rock-salt lithium hydride, vacant Li site by DFT-HSE06 → (−1/+1) transition level above the valence band 1.62 eV, (−1/+1) transition level below the conduction band 2.35 eV
CuMg₂GaSe₄ in I4̄2m, F at the Se position by DFT-HSE06 → (0/+1) donor level above the valence band 1.60 eV, (0/+1) donor level below the conduction band 0.62 eV, (−1/0) acceptor level above the valence band 1.65 eV, (−1/0) acceptor level below the conduction band 0.56 eV
KAgO in I4/mmm, N at the O position by r²SCAN with HSE06 band edges → (−1/0) acceptor level above the valence band 2.42 eV, (−1/0) acceptor level below the conduction band 0.52 eV
MgSiAsP in Cc, C at the As position by r²SCAN with HSE06 band edges (remark: further charges may be stable) → (−1/0) acceptor level above the valence band 0.15 eV, (−1/0) acceptor level below the conduction band 1.72 eV
BaCuSeF in P4/nmm, Cu vacancy by DFT-HSE06 → (−1/0) acceptor level above the valence band 0.10 eV, (−1/0) acceptor level below the conduction band 2.45 eV
HfSnSi₂O₇ in C2, Nb at the Hf position by DD-RSH-CAM → (0/+1) donor level above the valence band 2.16 eV, (0/+1) donor level below the conduction band 3.03 eV, (−1/0) acceptor level above the valence band 2.97 eV, (−1/0) acceptor level below the conduction band 2.21 eV, (−2/−1) double acceptor level above the valence band 4.02 eV, (−2/−1) double acceptor level below the conduction band 1.16 eV
Cd3BeSe4 in P-43m, interstitial H by DD-RSH-CAM → (−1/+1) transition level above the valence band 1.97 eV, (−1/+1) transition level below the conduction band 0.63 eV
sulvanite copper niobium sulfide, vacant S site by DFT-HSE06 → (0/+1) donor level above the valence band 1.05 eV, (0/+1) donor level below the conduction band 1.58 eV, (−1/0) acceptor level above the valence band 2.52 eV, (−1/0) acceptor level below the conduction band 0.11 eV
titanium(IV) oxide-II in Pbcn, C at the O position by r²SCAN with HSE06 band edges (remark: further charges may be stable) → (−2/+4) transition level above the valence band 2.86 eV, (−2/+4) transition level below the conduction band 1.33 eV
2H-moly disulfide in P6₃/mmc, P at the S position paired with O at the S position by DFT-HSE06 → (−1/0) acceptor level above the valence band 0.13 eV, (−1/0) acceptor level below the conduction band 1.31 eV
NaCa₂IO₆ in P2₁/c, vacant O site, Wyck. 4e, frac. coords [0.18, 0.17, 0.45] by r²SCAN with HSE06 band edges (remark: further charges may be stable) → (+1/+2) double donor level above the valence band 1.82 eV, (+1/+2) double donor level below the conduction band 3.07 eV, (0/+1) donor level above the valence band 2.14 eV, (0/+1) donor level below the conduction band 2.75 eV
barium calcium tungsten oxide in I4/m, Li at the Ca position by DFT-HSE06 → (−1/+1) transition level above the valence band 1.00 eV, (−1/+1) transition level below the conduction band 3.33 eV
magnesium thioaluminate in Pnma, vacant Al site, on the 4a site, fractional coordinates 0, 0, 0 by r²SCAN with HSE06 band edges → (−3/−2) triple acceptor level above the valence band 2.26 eV, (−3/−2) triple acceptor level below the conduction band 1.80 eV
Gd2S3-type yttrium sesquioxide, H interstitial by r²SCAN with HSE06 band edges → (−1/+1) transition level above the valence band 3.28 eV, (−1/+1) transition level below the conduction band 1.00 eV
MgCdTe₂ in Cm, Co at the Mg position, on the 2a site, fractional coordinates 0.25, 0, 0.75 by DFT-HSE06 → (−1/0) acceptor level above the valence band 1.99 eV, (−1/0) acceptor level below the conduction band 0.40 eV
monoclinic zirconium(IV) oxide in P2₁/c, Hf at the Zr position paired with Cl at the O position by PBE0 → (0/+1) donor level above the valence band 5.26 eV, (−1/0) acceptor level above the valence band 5.52 eV